Computed values

VASP (PBE, rigid bands) gives H|Si4|CN at +1.5% strain with 16×10¹² holes per cm² a Stark-effect gap shift ΔEg of -54 meV and a capacitive effective thickness of 1.80 nm.